1. Sb2OSSe [C2/m]: r²SCAN+D3(BJ) formation enthalpy -0.7 eV/atom
2. SnHf₂ [I4/mmm]: PET-OMAD-S (machine-learned potential) formation enthalpy -0.4 eV/atom